First-principles data

When Sr3Tm2Si5 [P21/m] is calculated with r²SCAN (remark: 4f moments left out; the magnetic order is undecided), the largest site-resolved magnetic moment is 0.08 μB, the spontaneous magnetization is 0.01 T and the absolute DOS spin polarization at E$_{F}$ is 4 %.